DFT results

Within SevenNet-0+D3(BJ) (machine-learned potential), MgGeP2O8 (C2/m, No. 12) is found to have a bulk elastic modulus of 95 GPa.

Within MACE-MPA-0 (machine-learned potential), Sr4ZnMg (P4/mmm, No. 123) is found to have a bulk elastic modulus of 18 GPa.

ScMo5 (P4/mmm) was studied in PBEsol, where its bulk elastic modulus equals 201 GPa.

WRh2Cu (I4/mmm, No. 139) was studied in PET-OMat-S (machine-learned potential), where its bulk elastic modulus equals 249 GPa.

Within PBEsol, Ti4N2AsSb (P-6m2) is found to have a bulk elastic modulus of 174 GPa.

Within HSE06, Ti4IrAg (P4/mmm, No. 123) is found to have a bulk elastic modulus of 150 GPa.

Al2Ga2GeAs2Se (C2, No. 5) was studied in PBEsol, where its bulk elastic modulus equals 64 GPa.

Within PBEsol, RbNaZn2Sb2 (P-3m1, No. 164) is found to have a bulk elastic modulus of 28 GPa.

Within PET-OMAD-S (machine-learned potential), Ga2PN (Cm, No. 8) is found to have a bulk elastic modulus of 111 GPa.

Within PET-MAD-S 1.6 (machine-learned potential), MgZn5S2Se2Te2 (P1, No. 1) is found to have a bulk elastic modulus of 56 GPa.

LaMg2Cu2 (I4/mmm, No. 139) was studied in HSE06, where its bulk elastic modulus equals 53 GPa.

K3F2Br (Immm, No. 71) was studied in SevenNet-0 (machine-learned potential), where its bulk elastic modulus equals 21 GPa.

Within LC-ωPBE, BaCuO4 (P-1, No. 2) is found to have a bulk elastic modulus of 64 GPa.

Within MACE-MPA-0 (machine-learned potential), Hf2MoAu (Fm-3m, No. 225) is found to have a bulk elastic modulus of 175 GPa.

Sc3Se2S (Cmcm, No. 63) was studied in PBEsol, where its bulk elastic modulus equals 95 GPa.

Sr2PdAg (P4/mmm, No. 123) was studied in HSE06, where its bulk elastic modulus equals 32 GPa.